1. TiWCu in I4mm, No. 107: MS0 ΔE_f 0.2 eV per atom
2. NaIrS₂ in R3̄m, No. 166: PET-MAD-S 1.6+D3(BJ) (machine-learned potential) ΔE_f -0.9 eV per atom
3. W₈Hg in I4/mmm, No. 139: PET-MAD-S 1.6 (machine-learned potential) ΔE_f 0.3 eV per atom
4. LaZn₃Ga in I4mm, No. 107: DFT-PBEsol ΔE_f -0.4 eV per atom
5. Zr2WMo3N6 in P312: DFT (r2SCAN) ΔE_f -0.8 eV per atom
6. LuFeO₃ in R3̄c, No. 167: DFT (r2SCAN) ΔE_f -2.6 eV per atom
7. CSi₃Ge₄ in P3m1, No. 156: PBEsol+SOC (remark: doubtful: it includes the strain energy of another functional's geometry) ΔE_f 0.3 eV per atom
8. Na₂TlPSe₄ in I4̄2m, No. 121: hybrid DFT (HSE06) ΔE_f -0.7 eV per atom
9. Ba₃Sr₂SnS₆ in C2, No. 5: r2SCAN+rVV10+SOC ΔE_f -2.2 eV per atom
10. Na2ZnGeSe4 in Pc: PET-MAD-S 1.6 (machine-learned potential) ΔE_f -0.9 eV per atom
11. CaCuAgIn in F4̄3m, No. 216: r2SCAN+SOC ΔE_f -0.2 eV per atom
12. Ta₂Nb₂CN in Pm, No. 6: PET-OMAD-S (machine-learned potential) ΔE_f -0.8 eV per atom